Holes in monoclinic TiZrCa2O6 in P2_1/c was studied in HSE06 + spin-orbit coupling, where its maximum power factor per unit relaxation time (PF/τ) at 300 K equals 16 ×10¹⁰ W/(m K² s), its maximum power factor per unit relaxation time (PF/τ) at 600 K equals 29 ×10¹⁰ W/(m K² s) and its maximum power factor per unit relaxation time (PF/τ) at 900 K equals 35 ×10¹⁰ W/(m K² s).
Within r2SCAN + spin-orbit coupling, conduction electrons in orthorhombic ZnAg2GeS4 in Pmn2_1 is found to have a maximum PF/τ at 900 K with a Seebeck coefficient of at least 100 μV/K in magnitude of 8.5 ×10¹⁰ W/(m K² s).
Within r2SCAN + spin-orbit coupling, holes in rhombohedral SnMgBi2O6 in R3 is found to have a maximum power factor per unit relaxation time (PF/τ) at 300 K of 20 ×10¹⁰ W/(m K² s), a maximum power factor per unit relaxation time (PF/τ) at 600 K of 34 ×10¹⁰ W/(m K² s) and a maximum power factor per unit relaxation time (PF/τ) at 900 K of 36 ×10¹⁰ W/(m K² s).
Within r2SCAN + spin-orbit coupling, electrons in Sr2SnO4 in Cmce is found to have a maximum power factor per unit relaxation time (PF/τ) at 300 K of 2.6 ×10¹⁰ W/(m K² s), a maximum power factor per unit relaxation time (PF/τ) at 600 K of 7.3 ×10¹⁰ W/(m K² s) and a maximum power factor per unit relaxation time (PF/τ) at 900 K of 13 ×10¹⁰ W/(m K² s).
Holes in tetragonal GaCd2AgSe4 in I-42m was studied in r2SCAN + spin-orbit coupling (remark: The undoped crystal's own electrons and holes change the coefficient by 10 μV/K or more up to 10¹⁸ per cm³ at 900 K, and the second set's often at heavier doping and lower temperature too. Those values hang on the gap, and on giving electrons and holes the same relaxation time. r2SCAN usually makes a gap too narrow. HSE06 gives these bands a gap of 1.39 eV), where its maximum power factor per unit relaxation time (PF/τ) at 300 K equals 9.0 ×10¹⁰ W/(m K² s), its maximum power factor per unit relaxation time (PF/τ) at 600 K equals 26 ×10¹⁰ W/(m K² s) and its maximum power factor per unit relaxation time (PF/τ) at 900 K equals 40 ×10¹⁰ W/(m K² s).
Holes in 1T-TiS2 was studied in r2SCAN + spin-orbit coupling (remark: The undoped crystal's own electrons and holes change the coefficient by 10 μV/K or more up to 10¹⁹ per cm³ at 300 K, up to 10²⁰ at 600 K and up to 10²⁰ at 900 K, and the second set's often at heavier doping and lower temperature too. Those values hang on the gap, and on giving electrons and holes the same relaxation time. r2SCAN usually makes a gap too narrow. HSE06 gives these bands a gap of 0.57 eV), where its maximum PF/τ at 300 K with a Seebeck coefficient of at least 100 μV/K in magnitude equals 16 ×10¹⁰ W/(m K² s).
Within HSE06 + spin-orbit coupling, holes in monoclinic InSr2SbO6 in P2_1/c is found to have a maximum power factor per unit relaxation time (PF/τ) at 300 K of 16 ×10¹⁰ W/(m K² s), a maximum power factor per unit relaxation time (PF/τ) at 600 K of 27 ×10¹⁰ W/(m K² s) and a maximum power factor per unit relaxation time (PF/τ) at 900 K of 28 ×10¹⁰ W/(m K² s).
Holes in HPC-Bi2O3 was studied in r2SCAN + spin-orbit coupling, where its maximum power factor per unit relaxation time (PF/τ) at 300 K equals 13 ×10¹⁰ W/(m K² s), its maximum power factor per unit relaxation time (PF/τ) at 600 K equals 19 ×10¹⁰ W/(m K² s) and its maximum power factor per unit relaxation time (PF/τ) at 900 K equals 25 ×10¹⁰ W/(m K² s).
Within r2SCAN + spin-orbit coupling, holes in orthorhombic SiNF in Pmn2_1 is found to have a maximum power factor per unit relaxation time (PF/τ) at 300 K of 10 ×10¹⁰ W/(m K² s), a maximum power factor per unit relaxation time (PF/τ) at 600 K of 29 ×10¹⁰ W/(m K² s) and a maximum power factor per unit relaxation time (PF/τ) at 900 K of 47 ×10¹⁰ W/(m K² s).
Conduction electrons in rhombohedral MoZnMg2O6 in R3 was studied in HSE06 + spin-orbit coupling, where its maximum power factor per unit relaxation time (PF/τ) at 300 K equals 30 ×10¹⁰ W/(m K² s), its maximum power factor per unit relaxation time (PF/τ) at 600 K equals 33 ×10¹⁰ W/(m K² s) and its maximum power factor per unit relaxation time (PF/τ) at 900 K equals 28 ×10¹⁰ W/(m K² s).
Within HSE06 + spin-orbit coupling, holes in tetragonal ordered Cd0.5Zn0.5O in P-4m2 is found to have a maximum PF/τ at 300 K with a Seebeck coefficient of at least 100 μV/K in magnitude of 13 ×10¹⁰ W/(m K² s).
Within HSE06 + spin-orbit coupling, conduction electrons in tetragonal Mg2BaGe2 in I4/mmm is found to have a maximum power factor per unit relaxation time (PF/τ) at 300 K of 5.8 ×10¹⁰ W/(m K² s), a maximum power factor per unit relaxation time (PF/τ) at 600 K of 27 ×10¹⁰ W/(m K² s) and a maximum power factor per unit relaxation time (PF/τ) at 900 K of 50 ×10¹⁰ W/(m K² s).
Electrons in Ba3AlP3 in Cmce was studied in r2SCAN + spin-orbit coupling (remark: The undoped crystal's own electrons and holes change the coefficient by 10 μV/K or more up to 10¹⁸ per cm³ at 900 K, and the second set's often at heavier doping and lower temperature too. Those values hang on the gap, and on giving electrons and holes the same relaxation time. r2SCAN usually makes a gap too narrow. HSE06 gives these bands a gap of 1.31 eV), where its maximum power factor per unit relaxation time (PF/τ) at 300 K equals 3.8 ×10¹⁰ W/(m K² s), its maximum power factor per unit relaxation time (PF/τ) at 600 K equals 9.8 ×10¹⁰ W/(m K² s) and its maximum power factor per unit relaxation time (PF/τ) at 900 K equals 16 ×10¹⁰ W/(m K² s).
Electrons in rock-salt CaS in Fm-3m was studied in r2SCAN + spin-orbit coupling, where its maximum power factor per unit relaxation time (PF/τ) at 300 K equals 11 ×10¹⁰ W/(m K² s), its maximum power factor per unit relaxation time (PF/τ) at 600 K equals 30 ×10¹⁰ W/(m K² s) and its maximum power factor per unit relaxation time (PF/τ) at 900 K equals 54 ×10¹⁰ W/(m K² s).
Within HSE06 + spin-orbit coupling, conduction electrons in pyrochlore Y2Ge2O7 in Fd-3m is found to have a maximum power factor per unit relaxation time (PF/τ) at 300 K of 2.4 ×10¹⁰ W/(m K² s), a maximum power factor per unit relaxation time (PF/τ) at 600 K of 6.6 ×10¹⁰ W/(m K² s) and a maximum power factor per unit relaxation time (PF/τ) at 900 K of 12 ×10¹⁰ W/(m K² s).
Conduction electrons in cubic perovskite HgRbF3 was studied in r2SCAN + spin-orbit coupling (remark: The undoped crystal's own electrons and holes change the coefficient by 10 μV/K or more up to 10¹⁸ per cm³ at 900 K, and the second set's often at heavier doping and lower temperature too. Those values hang on the gap, and on giving electrons and holes the same relaxation time. r2SCAN usually makes a gap too narrow. HSE06 gives these bands a gap of 2.21 eV), where its maximum power factor per unit relaxation time (PF/τ) at 300 K equals 2.6 ×10¹⁰ W/(m K² s), its maximum power factor per unit relaxation time (PF/τ) at 600 K equals 7.1 ×10¹⁰ W/(m K² s) and its maximum power factor per unit relaxation time (PF/τ) at 900 K equals 13 ×10¹⁰ W/(m K² s).
Within HSE06 + spin-orbit coupling, holes in sodalite-type Al6Cd4O12Te (remark: The holes are so heavy that they may hop rather than move in bands, which the calculation assumes) is found to have a maximum power factor per unit relaxation time (PF/τ) at 300 K of 4.4 ×10¹⁰ W/(m K² s), a maximum power factor per unit relaxation time (PF/τ) at 600 K of 2.9 ×10¹⁰ W/(m K² s) and a maximum power factor per unit relaxation time (PF/τ) at 900 K of 2.1 ×10¹⁰ W/(m K² s).
Holes in ScWN3 in R3c was studied in HSE06 + spin-orbit coupling, where its maximum power factor per unit relaxation time (PF/τ) at 300 K equals 54 ×10¹⁰ W/(m K² s), its maximum power factor per unit relaxation time (PF/τ) at 600 K equals 77 ×10¹⁰ W/(m K² s) and its maximum power factor per unit relaxation time (PF/τ) at 900 K equals 78 ×10¹⁰ W/(m K² s).
Within r2SCAN + spin-orbit coupling, conduction electrons in rhombohedral AlZnPS in R3m is found to have a maximum power factor per unit relaxation time (PF/τ) at 300 K of 10 ×10¹⁰ W/(m K² s), a maximum power factor per unit relaxation time (PF/τ) at 600 K of 29 ×10¹⁰ W/(m K² s) and a maximum power factor per unit relaxation time (PF/τ) at 900 K of 56 ×10¹⁰ W/(m K² s).
Holes in cubic TaLiO3 in P2_13 was studied in HSE06 + spin-orbit coupling, where its maximum power factor per unit relaxation time (PF/τ) at 300 K equals 32 ×10¹⁰ W/(m K² s), its maximum power factor per unit relaxation time (PF/τ) at 600 K equals 35 ×10¹⁰ W/(m K² s) and its maximum power factor per unit relaxation time (PF/τ) at 900 K equals 35 ×10¹⁰ W/(m K² s).
Holes in orthorhombic La2TeO6 in P2_12_12_1 was studied in r2SCAN + spin-orbit coupling (remark: The holes are so heavy that they may hop rather than move in bands, which the calculation assumes), where its maximum power factor per unit relaxation time (PF/τ) at 300 K equals 6.9 ×10¹⁰ W/(m K² s), its maximum power factor per unit relaxation time (PF/τ) at 600 K equals 6.5 ×10¹⁰ W/(m K² s) and its maximum power factor per unit relaxation time (PF/τ) at 900 K equals 6.4 ×10¹⁰ W/(m K² s).
Holes in orthorhombic Rb2SiAs2 in Ibam was studied in HSE06 + spin-orbit coupling, where its maximum power factor per unit relaxation time (PF/τ) at 300 K equals 5.9 ×10¹⁰ W/(m K² s), its maximum power factor per unit relaxation time (PF/τ) at 600 K equals 16 ×10¹⁰ W/(m K² s) and its maximum power factor per unit relaxation time (PF/τ) at 900 K equals 23 ×10¹⁰ W/(m K² s).
Holes in monoclinic SnAu3P7 in P2_1/m was studied in HSE06 + spin-orbit coupling, where its maximum power factor per unit relaxation time (PF/τ) at 300 K equals 8.5 ×10¹⁰ W/(m K² s), its maximum power factor per unit relaxation time (PF/τ) at 600 K equals 20 ×10¹⁰ W/(m K² s) and its maximum power factor per unit relaxation time (PF/τ) at 900 K equals 31 ×10¹⁰ W/(m K² s).
Within HSE06 + spin-orbit coupling, holes in orthorhombic VTl3O4 in Imm2 is found to have a maximum power factor per unit relaxation time (PF/τ) at 300 K of 12 ×10¹⁰ W/(m K² s), a maximum power factor per unit relaxation time (PF/τ) at 600 K of 34 ×10¹⁰ W/(m K² s) and a maximum power factor per unit relaxation time (PF/τ) at 900 K of 48 ×10¹⁰ W/(m K² s).
Conduction electrons in orthorhombic MgSrH4 in Cmc2_1 was studied in r2SCAN + spin-orbit coupling, where its maximum power factor per unit relaxation time (PF/τ) at 300 K equals 12 ×10¹⁰ W/(m K² s), its maximum power factor per unit relaxation time (PF/τ) at 600 K equals 28 ×10¹⁰ W/(m K² s) and its maximum power factor per unit relaxation time (PF/τ) at 900 K equals 43 ×10¹⁰ W/(m K² s).
Within HSE06 + spin-orbit coupling, holes in monoclinic HgCu2GeSeS3 in Cm is found to have a maximum PF/τ at 300 K with a Seebeck coefficient of at least 100 μV/K in magnitude of 13 ×10¹⁰ W/(m K² s).
Within r2SCAN + spin-orbit coupling, conduction electrons in triclinic NaKS2O7 in P-1 is found to have a maximum power factor per unit relaxation time (PF/τ) at 300 K of 3.2 ×10¹⁰ W/(m K² s), a maximum power factor per unit relaxation time (PF/τ) at 600 K of 8.8 ×10¹⁰ W/(m K² s) and a maximum power factor per unit relaxation time (PF/τ) at 900 K of 16 ×10¹⁰ W/(m K² s).
Holes in rhombohedral NdNaSe2 in R-3m was studied in HSE, where its maximum power factor per unit relaxation time (PF/τ) at 300 K equals 15 ×10¹⁰ W/(m K² s), its maximum power factor per unit relaxation time (PF/τ) at 600 K equals 39 ×10¹⁰ W/(m K² s) and its maximum power factor per unit relaxation time (PF/τ) at 900 K equals 63 ×10¹⁰ W/(m K² s).
Within HSE06 + spin-orbit coupling, conduction electrons in orthorhombic Rb2TeSe2 in Cmc2_1 is found to have a maximum power factor per unit relaxation time (PF/τ) at 300 K of 9.8 ×10¹⁰ W/(m K² s), a maximum power factor per unit relaxation time (PF/τ) at 600 K of 20 ×10¹⁰ W/(m K² s) and a maximum power factor per unit relaxation time (PF/τ) at 900 K of 29 ×10¹⁰ W/(m K² s).
Within HSE06 + spin-orbit coupling, holes in cubic BiCs3 in Fm-3m is found to have a maximum power factor per unit relaxation time (PF/τ) at 300 K of 10 ×10¹⁰ W/(m K² s), a maximum power factor per unit relaxation time (PF/τ) at 600 K of 25 ×10¹⁰ W/(m K² s) and a maximum power factor per unit relaxation time (PF/τ) at 900 K of 32 ×10¹⁰ W/(m K² s).
Holes in orthorhombic SnLa2O5 in Pnma was studied in HSE06 + spin-orbit coupling (remark: The holes are so heavy that they may hop rather than move in bands, which the calculation assumes), where its maximum power factor per unit relaxation time (PF/τ) at 300 K equals 9.7 ×10¹⁰ W/(m K² s), its maximum power factor per unit relaxation time (PF/τ) at 600 K equals 11 ×10¹⁰ W/(m K² s) and its maximum power factor per unit relaxation time (PF/τ) at 900 K equals 11 ×10¹⁰ W/(m K² s).
Electrons in BaAg2ZrS4 in I222 was studied in r2SCAN + spin-orbit coupling (remark: The undoped crystal's own electrons and holes change the coefficient by 10 μV/K or more up to 10¹⁸ per cm³ at 900 K, and the second set's often at heavier doping and lower temperature too. Those values hang on the gap, and on giving electrons and holes the same relaxation time. r2SCAN usually makes a gap too narrow. HSE06 gives these bands a gap of 1.59 eV), where its maximum power factor per unit relaxation time (PF/τ) at 300 K equals 7.2 ×10¹⁰ W/(m K² s), its maximum power factor per unit relaxation time (PF/τ) at 600 K equals 20 ×10¹⁰ W/(m K² s) and its maximum power factor per unit relaxation time (PF/τ) at 900 K equals 29 ×10¹⁰ W/(m K² s).